| Formula | Space group | Case | Method | Remark | Result |
|---|---|---|---|---|---|
| zircon-type ZrSiO₄ | - | Al_Si-F_O pair, in its lowest form at each charge | DFT-HSE06 | not checked against measurements | transition level above valence band (0/-1) 6.16 eV; pressure coefficient of the transition level's height above the valence band (0/-1) 33 meV/GPa; pressure coefficient of the transition level's depth below the conduction band (0/-1) -5 meV/GPa |
| rutile SnO₂ | P4₂/mnm | Mo_Sn, net spin 1 μB at charge +1 and 2 μB at charge 0 | DFT-HSE06 | - | transition level above valence band (+1/0) 2.67 eV; transition level below conduction band (+1/0) 0.19 eV |